DFT results

With PBEsol+SOC, we obtain for NaMnCl3 (R-3, rhombohedral) (biaxially strained by -3% in the (11-20) plane) a maximum local spin moment of 4.443 Bohr magnetons and a largest orbital moment magnitude on any atom of 0.003 Bohr magnetons.